Computed values

hexagonal BeY₂As₂Te (#187)
functional: SevenNet-l3i5 (machine-learned potential)
remark: doubtful: the cell is unstable against strain in DFT
elastic tensor component C11: 73.76 GPa
elastic tensor component C12: 33.04 GPa
elastic tensor component C13: 43.37 GPa
elastic tensor component C33: 126.3 GPa
elastic tensor component C44: -13.23 GPa

Ni4N (P-43m)
functional: PET-OMat-S (machine-learned potential)
lowest ω_opt(Γ) (< 0 if imaginary): 105.7 cm⁻¹

monoclinic ZrTi₃Si₄ (#11)
functional: PET-MAD-S 1.6 (machine-learned potential)
lowest ω_opt(Γ) (< 0 if imaginary): 127.6 cm⁻¹

orthorhombic TiMoH (#38), biaxial ε_∥ = -0.8%, (001) plane
functional: PET-OMat-S (machine-learned potential)
average volume per atom: 12 Å³/atom

Ru2Co (P-3m1)
functional: PW91
magnetic moment per atom: 0.4 μB per atom

hexagonal manganese sulfide (MnS) (#194), 3 GPa
functional: DFT-LDA
DOS at the Fermi level: 0.211 states/eV per atom
largest on-site spin moment: 3.366 Bohr magnetons
observed: MnS (α, Fm-3m) at ambient pressure: ordered moment = 5 μB (for Mn, low temperature, neutron diffraction)

cubic Lu₄Sb₃P (#221)
functional: PET-MAD-S 1.6 (machine-learned potential)
ΔE_f: -1.3 eV atom⁻¹

orthorhombic Ru₂IrNi (#25), ε_[100] = +1.5%, uniaxial
functional: r2SCAN meta-GGA
electronic DOS in a window of about ±0.2 eV centered on the Fermi energy: 1.119 states/eV per atom
average v_F: 3.262 10⁵ m/s

orthorhombic LiTi₃O₄ (#65), 20 GPa
functional: AM05
electronic DOS in a window of about ±0.2 eV centered on the Fermi energy: 0.389 states/eV per atom

cubic Ta₃Hg (#221)
functional: DFT (PBE)
electronic DOS in a window of about ±0.2 eV centered on the Fermi energy: 1.239 states/eV per atom
average v_F: 3.708 10⁵ m/s

monoclinic WMo₇ (#10), shear strain of +2.4% between the [001] and [010] directions
functional: EAM (force field)
E_strain: 3.473 meV per atom
σ_shear: 2.957 GPa

tetragonal strontium aluminum niobate (Sr₂AlNbO₆) (#123)
functional: rSCAN
average volume per atom: 12 Å³/atom